First-principles data

With RPBE//rev-vdW-DF2, we obtain for the loss of one H atom from adsorbed CH3C(C)CH to the Ru(10-15) surface, leaving CH2C(C)CH* and H* (remark: not checked against measurements) a reaction energy E_rxn, non-interacting separate adsorbates of 0.40 eV.
With optB88-vdW//rev-vdW-DF2, we obtain for the reaction cyclo[CH(SiI)CHCHCHCH]* → (Cp)* + SiI* on Si-terminated hexagonal MoSi2(10-11) (remark: not checked against measurements) a reaction energy E_rxn, non-interacting separate adsorbates of 0.46 eV.
With optB88-vdW//r2SCAN+rVV10, we obtain for the reaction Hf(NMe2)4 → C8H23HfN4* + H* (by C-H scission; Hf(NMe2)4 = tetrakis(dimethylamido)hafnium) at a full inhibitor layer of CF3COOH (bound by CF3COOH → C2OF3* + O* + ½ H2; 3.4 per nm²) on W(110) (clean surface) (1.48 nm² periodic slab model) (remark: not checked against measurements; a product has no bond to the surface, and might desorb) a ΔE_rxn (separated reactants → adsorbed products) of -2.08 eV.
With optB88-vdW//rev-vdW-DF2, we obtain for the elementary step Mo((CH3)3CN)2* → Mo((CH3)3CN)* + (CH3)3CN* on molybdenum (110) (remark: this method puts whole depositions too far uphill; a ligand is bound by another atom than usual; a bond is so stretched that an adsorbate may be little more than its pieces) a reaction energy E_rxn, non-interacting separate adsorbates of -0.40 eV.
With rev-vdW-DF2, we obtain for the reaction NBN* → BN* + N* on Ir(111) (remark: not checked against measurements) a reaction energy E_rxn, non-interacting separate adsorbates of -0.50 eV.
Calculations on the reaction [C4H9S]* + Hf(NMe2)4 → NMe2* + [C4H9S]Hf(NMe2)3 (Hf(NMe2)4 = tetrakis(dimethylamido)hafnium) at a full inhibitor layer of butanethiol (bound by BuSH + OH* → C4H9S* + H2O; 2.7 per nm²), less one molecule per cell, on a-TiO2 slab with 4.1 surface OH per nm² (1.46 nm² periodic slab model) with r2SCAN+rVV10 (remark: not checked against measurements; one patch of a glass that a learned potential made) yield a reaction energy from the separated reactants to the separated products of -0.06 eV.
With r2SCAN+rVV10//rev-vdW-DF2, we obtain for the reaction dmap* + H2O* → Hdmap* + OH* on Cu(111) (Hdmap: 1-dimethylamino-2-propanol, dmap: 1-dimethylamino-2-propoxide) (remark: not checked against measurements) a reaction energy E_rxn, non-interacting separate adsorbates of 0.36 eV.
With HSE06-D3(BJ)//r2SCAN+rVV10 with a CCSD(T) cluster correction, we obtain for the etch step (*O)3Si(CH3) + HF(g) + H2O(g) → (*O)3SiF + CH4(g) + H2O(g) (HF replacing CH3, with H2O as the proton's relay) on amorphous SiO2 with 4.1 Si-CH3 per nm² (at the Si that starts bonded to O at 1.61, O at 1.64, O at 1.66 and C at 1.84 Å, whose 1.84 Å bond breaks, 1.45 nm² cell) (remark: not checked against measurements; may include the release of crowding strain; one patch of a glass that a learned potential made; one site of one small amorphous model) a reaction energy from separated reactants to separated products of -1.67 eV, a ΔE_rxn from isolated reactants to adsorbed products (before desorption) of -2.16 eV and a desorption energy E_des of both gas-phase products of 0.49 eV.